First-principles data

GaF<sub>3</sub>(01-12) surface at a six-coordinate site, reaction Ga* + 3 F* + 2 Al(CH3)3(g) → Ga vacancy + GaF(CH3)2(g) + 2 AlF(CH3)2(g) at a top Ga atom (originally bonded to 6 F), periodic surface cell, 2.01 nm² in area; r2SCAN+rVV10 (remark: this method missed its lab check on which materials etch); overall reaction energy per atom removed 1.95 eV
Si0.5Ge0.5(100)-(2×1), with one Cl on each dimer atom, etch step (*Ge)SiCl3 → *GeCl + SiCl2(g) (SiCl2 leaving; once the site has reacted with 2 Cl2), at the Si that starts bonded to Cl at 2.07, Cl at 2.07, Cl at 2.08, Cl at 2.69 and Ge at 2.55 Å, whose 2.07 Å bond breaks, whose 2.55 Å bond breaks, 1.22 nm² cell; HSE06-D3(BJ)//r2SCAN+rVV10 with a ωB97M-V cluster correction (remark: r2SCAN+rVV10 missed its lab check on barriers; includes the strain of a crowded layer; one random arrangement of the alloy); activation barrier 1.20 eV
amorphous InGaZnO<sub>4</sub> (a-InGaZnO<sub>4</sub>), O atom (bonded to 3 In and 1 Ga; 3.11 Å from the defect) at interstitial H (charge +1; as a hydroxyl; nearest metals In at 2.4 Å, In at 2.6 Å, Ga at 2.9 Å, In at 3.0 Å and Ga at 3.1 Å); HSE06 on r2SCAN geometries (remark: such values missed their lab check; a learned potential made the glass); quadrupole coupling C_Q of ¹⁷O 2.10 MHz
conversion of adsorbed CHNC(CH3)NC and adsorbed oxygen into adsorbed CNC(CH3)NC and adsorbed OH on Co(0001); r2SCAN+rVV10//rev-vdW-DF2 (remark: the same calculation in rev-vdW-DF2 missed its lab check; its magnetic state may differ from rev-vdW-DF2's); activation barrier from the separately adsorbed reactants 1.28 eV
NiSi<sub>2</sub> (nickel disilicide) [Fm-3m], freestanding (111) thin film (t = 0.62 nm), 6-atomic-layer slab, both surfaces Si-terminated, unrelaxed spacing of 0.78 Å to the subsurface Ni layer, ordered Cl adlayer (8 atoms/nm²) on the top surface, T = 300 K, transport along [1-21]; DFT (r2SCAN) (remark: not checked against measurements); ballistic conductance per width 5.56 G₀/nm; ballistic conductance per cross-sectional area 0.694 ×10¹⁵ S/m²; ratio to the bulk's ballistic conductance per area 1.21; ratio to the bulk's conductivity (at the same constant relaxation time) 1.16
substrate-free Hf<sub>0.5</sub>Zr<sub>0.5</sub>O<sub>2</sub> film with a thickness of 6 cation layers, cut parallel to the (001) plane of the polar Pca21 crystal, polar axis c, Hf and Zr in alternate planes, 1×2 cell, with 2 × (OH⁻ added on the positive face and H⁺ added on the negative face), doped with 2 La for Hf and 1 O vacancy per 53 Å² cell, dopants in the outermost cation layer at the polarization's positive face; r2SCAN on r2SCAN+rVV10 geometries (remark: the same calculation in r2SCAN+rVV10 missed its lab check; includes a lasting rearrangement of the host; the doped film is only metastable with the dopants in the middle); segregation energy from the film's middle (negative if favorable) -1.166 eV per La
gas-phase reaction YH3 + H2O → YH2(OH) + H2; ωB97M(2)//PBE0-D3(BJ) (remark: not checked against measurements); reaction enthalpy at 298 K -192.4 kJ/mol
Mo deposition on an Mo(110) substrate by thermal ALD with sequential exposures to Mo(CO)6 and then O2, doses: 10 Pa for 2 s then 100 Pa for 10 s, with 5 s purges; a mean-field microkinetic model on optB88-vdW//rev-vdW-DF2 (worse than guessing on published processes) (remark: this model missed its lab check; the model has no sink for the precursor's carbon, so any that stays limits growth; saturation is unsure, as dense layers rebuild the surface; unlimited, CVD-like growth from an endless supply of gas, with solid C favoured); net Mo growth per cycle (300 °C) 90000 atoms/nm²; net Mo growth per cycle (400 °C) 91000 atoms/nm²
the gas-phase reaction Ga(NEt2) → Ga(NHEt) + C2H4; transition-state theory on CCSD(T)//PBE0-D3(BJ) (remark: not checked against measurements; a lower saddle may have been missed); log10 of the high-pressure rate constant in s⁻¹ (200 °C) -17.1; log10 of the high-pressure rate constant in s⁻¹ (300 °C) -11.7; log10 of the high-pressure rate constant in s⁻¹ (400 °C) -7.9
amorphous In-Ga-Zn oxide (In:Ga:Zn = 1:3:6), Zn atom (bonded to 4 O; 1.94 Å from the defect) at an O vacancy (charge +2; the missing O was bonded to 1 Ga and 3 Zn; nearest metals Zn at 1.9 Å, Zn at 2.4 Å, Ga at 2.8 Å, Zn at 3.0 Å and Zn at 3.1 Å); LAK on r2SCAN geometries (remark: such values missed their lab check; a learned potential made the glass); quadrupole coupling C_Q of ⁶⁷Zn 32.8 MHz
AlH<sub>2</sub>I adsorbed on the Al/Rh-terminated RhAl(110) surface; RPBE//rev-vdW-DF2 (remark: the same calculation in rev-vdW-DF2 missed its lab check on binding energies; a bond is so stretched that an adsorbate may be little more than its pieces; some starts fell apart, so it may be short-lived); harmonic free energy of adsorption at 10 Pa (200 °C) -1.38 eV; harmonic free energy of adsorption at 10 Pa (300 °C) -1.14 eV; harmonic free energy of adsorption at 10 Pa (400 °C) -0.89 eV
MgF<sub>2</sub>(110), reaction MgH* + F* + SiH4(g) → MgH2* + SiH3F(g) at a top Mg atom (originally bonded to 5 F), periodic surface cell, 1.58 nm² in area; r2SCAN+rVV10 (remark: not checked against measurements; a state may be metastable); reaction energy of the ligand's uptake 1.47 eV
decomposition of surface-bound SiH<sub>3</sub>OCH(CH<sub>3</sub>)<sub>2</sub> to surface-bound CH<sub>3</sub>CH(CH<sub>3</sub>)O and SiH<sub>3</sub> on silicon-terminated C54-TiSi<sub>2</sub>(111); r2SCAN+rVV10//rev-vdW-DF2 (remark: not checked against measurements); reaction energy (each species adsorbed separately) -0.17 eV
amorphous SiO2 with 4.1 OH per nm², reaction O-H* + WCl5 → O-WCl4* + HCl at a full inhibitor layer of acetic acid (bound by AcOH + OH* → C2H3O2* + H2O; 3.4 per nm²), 1.45 nm² cell; optB88-vdW//r2SCAN+rVV10 (remark: not checked against measurements; one patch of a glass that a learned potential made; the slab has a lower form); transition-state energy (relative to the separated reactants) 1.26 eV; activation barrier (from the adsorbed state) 2.59 eV; shift of the transition-state energy by the inhibitor (inhibited less uninhibited surface, each at its best site) 1.80 eV; reaction energy (from the separated reactants to the adsorbed products) 1.01 eV; reaction energy (from the separated reactants to the separated products) -0.20 eV
reaction Ir(cod)* → Ir(cyclo[CCH2CH2CHCHCH2CH2CH])* + H* on Ir(211), cod: 1,5-cyclooctadiene; rev-vdW-DF2 (remark: this method puts whole depositions too far uphill); reaction energy (each species adsorbed separately) -0.63 eV
OSG (SiCOH) with a Si-CH<sub>2</sub>-Si to Si-O-Si ratio of 1:3 (Si<sub>32</sub>C<sub>16</sub>O<sub>48</sub>H<sub>32</sub> cell), one Kr atom, migration bottleneck in a single cell, within a ring of 12 Si, 3 C and 9 O, nearest atom of the unperturbed glass 1.58 Å from the center, Kr–H the shortest contact at 2.45 Å; PBE0-D3(BJ) on r2SCAN+rVV10 geometries (remark: not checked against measurements; the glass is a bond-switching model); barrier to permeation (highest point of the easiest path through the glass, relative to the free gas) 0.51 eV; barrier to diffusion (highest point of the easiest path through the glass, relative to the lowest site) 0.82 eV